Simulation summary

MnP-type PtSi, Al_{Si} defect, 1/16 substitution | r2SCAN | density of states within about 0.4 eV of the Fermi level 0.233 states/eV per atom
Sn₃ZrTe₈ (No. 166) | PBE | density of states within about 0.4 eV of the Fermi level 0.664 states/eV per atom
Nb3WO8 (C2/m) | PBE | density of states within about 0.4 eV of the Fermi level 0.447 states/eV per atom
WMoGe2Si2 (P4mm), Mn substituting for W, 1 in 4 | PBEsol | density of states within about 0.4 eV of the Fermi level 0.227 states/eV per atom | spin polarisation near the Fermi level 7.96 % | net spin moment of the cell 0.796 μB | largest spin moment on one atom 0.945 μB
ordered Sn₀.₅Ge₀.₅ (No. 164), P_{Ge} defect, 1/18 substitution | rVV10 | density of states within about 0.4 eV of the Fermi level 0.271 states/eV per atom
Ta₃Hf₂C₅ (No. 12) | r2SCAN | density of states within about 0.4 eV of the Fermi level 0.234 states/eV per atom
Pd₂CoIrAs₂ (No. 31) | revPBE | density of states within about 0.4 eV of the Fermi level 0.426 states/eV per atom
Cu₃Co₄ (No. 156), Ni_{Co} defect (site 8 of 8), with 4.17% nickel | r2SCAN | density of states within about 0.4 eV of the Fermi level 0.584 states/eV per atom | spin polarisation near the Fermi level -52.43 % | net spin moment of the cell 40.84 μB | largest spin moment on one atom 1.906 μB
Nb₂Zr₄C₃N₃ (No. 164), P_{C} defect (next to 6 Zr), with 16.7% phosphorus | PBEsol | density of states within about 0.4 eV of the Fermi level 0.320 states/eV per atom
VMoSe₄ (No. 187), Bi_{Mo} defect, 1/4 substitution | PBEsol | density of states within about 0.4 eV of the Fermi level 0.571 states/eV per atom | spin polarisation near the Fermi level -14.16 % | net spin moment of the cell 2.856 μB | largest spin moment on one atom 0.706 μB
CoCu3Al2 (R-3m) | WC | density of states within about 0.4 eV of the Fermi level 0.751 states/eV per atom | spin polarisation near the Fermi level -28.54 % | largest spin moment on one atom 0.787 μB
In4O3Te3 (P1), neutral O vacancy (site 3 of 3), 30-atom cell | PBEsol (remark: doubtful: it relaxed to a cell whose proportions differ from the given one's by over 8%) | density of states within about 0.4 eV of the Fermi level 0.227 states/eV per atom